Simulation summary

| Compound | Space group | System | Functional | Remark | Result |
|---|---|---|---|---|---|
| a-Si<sub>4</sub>O<sub>5</sub>N<sub>2</sub> | - | reaction Si-O + HCl → Si-Cl + H-O of one molecule with one Si-O bond, scission of one 1.63 Å bond chosen for its low-lying transition state, with 3 O and 1 N around the attacked silicon and 2 Si subtending 131° at the leaving oxygen | r2SCAN+rVV10 | this method missed its lab check on reaction energies; a learned potential made the glass; the attacked bond doesn't fully break | E(product) − E(empty glass) − E(free molecule) 0.39 eV |
| gaseous Ru(CO)3(PH3) | - | name: tricarbonyl(phosphine)ruthenium | G0W0@ωB97X-D3(BJ)//ωB97X-D3(BJ) | not checked against measurements | E<sub>B</sub> of occupied level 13 (numbered from the HOMO, degenerate levels grouped) 18.7 eV; E<sub>B</sub> of occupied level 14 (numbered from the HOMO, degenerate levels grouped) 22.1 eV; E<sub>B</sub> of occupied level 15 (numbered from the HOMO, degenerate levels grouped) 34.2 eV |
| BHF/Ir(100) | - | - | rev-vdW-DF2 | some starts fell apart, so it may be short-lived | minimum bond length from adsorbed-species boron to surface iridium 2.24 Å; internal B-H bond length of the adsorbate 1.22 Å; internal B-F bond length of the adsorbate 1.35 Å |
| hexagonal La2O3 | P-3m1 | Ni on La's site, charge +1, spin 2, about Cs symmetry, nucleus: La with 7 O at 2.37 to 2.76 Å, 3.93 Å from the atom with the most spin, mean of 2 alike | hybrid DFT (HSE06) | hardly checked against measurements for such a metal; a lower, rearranged state exists; the isotropic part lacks core polarization | ¹³⁹La A-tensor principal component (smallest in magnitude) 2.65 MHz; intermediate-magnitude principal value of the ¹³⁹La hyperfine tensor 2.85 MHz; lanthanum-139 principal hyperfine constant A<sub>zz</sub> (largest in magnitude) 5.79 MHz |
| metathesis reaction ScCl<sub>3</sub> + GeH<sub>4</sub> → ScHCl<sub>2</sub> + GeH<sub>3</sub>Cl in the gas phase | - | - | ωB97X-D3(BJ) | - | length of the newly formed Sc–H bond in the first product 1.79 Å; BO_Mayer(Sc–H) of the new bond in product 1 0.96; first product's Hirshfeld charge on scandium 0.71 e; r_Ge–Cl (new bond in product 2) 2.15 Å; Mayer's bond order for the new germanium-chlorine bond in the second-listed product 1.01; net charge on Ge in the second product from Hirshfeld population analysis 0.33 e |
| amorphous gallium-zinc oxide (1:1 Ga:Zn) | - | Ga atom (bonded to 4 O; 1.98 Å from the defect) at an O vacancy (charge 0; the missing O was bonded to 2 Ga and 1 Zn; nearest metals Ga at 1.4 Å, Zn at 1.9 Å, Ga at 2.0 Å, Ga at 3.3 Å and Ga at 3.4 Å) | LAK on r2SCAN geometries | such values missed their lab check; a learned potential made the glass | ⁷¹Ga quadrupolar coupling constant C_Q 21.0 MHz |
| fluorinated monoclinic HfO2(-111), with 18.3 F per nm² | - | N atom (bonded to H and 2 C, and to Hf of the surface) of intact adsorbed HNMe2, coverage 0.76 per nm² | HSE06 ΔSCF on r2SCAN+rVV10 geometries | its lab check passed, but had no case like this; the surface is metastable, as it has a lower form; a bond of the surface opens | N 1s core-level binding energy (CLBE, from the surface's pre-adsorption vacuum level, aligned to one measured peak) 406.25 eV |
| cyclo[C(CH<sub>2</sub>)CHCHCHCH]* on Hf/N-terminated HfN(100) | - | - | detailed balance with unit sticking on r2SCAN+rVV10//rev-vdW-DF2 | the same calculation in rev-vdW-DF2 missed its lab check on binding energies | log10(k<sub>d</sub>/s⁻¹) for desorption at 200 °C -23.7; log10(k<sub>d</sub>/s⁻¹) for desorption at 300 °C -16.5; log10(k<sub>d</sub>/s⁻¹) for desorption at 400 °C -11.5 |